DFT results

DFT (r2SCAN) run on BaAl₄ in I4/mmm, No. 139, (100) facet, 9.0 Å film (remark: doubtful: it includes the strain energy of another functional's geometry) finished: γ_surf = 0.84 J/m2
PBE+D3(BJ) run on PdTaNbS₆ in Cm, No. 8 finished: volume per atom = 18.5 Å3/atom